compound & system & method & remark & incorporation energy of ½Cl2 into the O vacancy (initial charge 0, final charge +1, Fermi energy at the CBM, negative if exothermic) [eV] & incorporation energy of ½Cl2 into the O vacancy (initial charge +2, final charge +1, Fermi energy at the CBM, negative if exothermic) [eV] \\
\hline
chlorine substituting for oxygen in amorphous InGaZnO4 with a low density of 5.24 g/cm³ & O site originally coordinated by two Ga at 1.82 and 1.89 Å and one Zn at 2.03 Å & r2SCAN & a learned potential made the glass; not checked against measurements; one site in one model & -2.95 & -2.35 \\